First-principles data

r²SCAN run on CaMg3Ga2 (space group Immm, #71) finished: elastic constant C11 = 98.2 GPa, elastic constant C12 = 30.2 GPa, elastic constant C13 = 15.7 GPa, elastic constant C22 = 82.9 GPa, elastic constant C23 = 17.8 GPa, elastic constant C33 = 98.8 GPa
r²SCAN run on Ba2AuIn3 (space group Cm, #8) finished: elastic constant C46 = 6.5 GPa
r²SCAN run on Nd3Mn4Sn4 (space group Immm, #71) finished: elastic constant C11 = 135 GPa, elastic constant C12 = 51.4 GPa, elastic constant C13 = 37.6 GPa, elastic constant C22 = 110 GPa, elastic constant C23 = 33.2 GPa, elastic constant C33 = 145 GPa
r²SCAN run on Nb5Ru (space group P4/mmm, #123) finished: elastic constant C11 = 288 GPa, elastic constant C12 = 183 GPa, elastic constant C13 = 138 GPa, elastic constant C33 = 309 GPa, elastic constant C44 = 47.0 GPa, elastic constant C66 = 41.3 GPa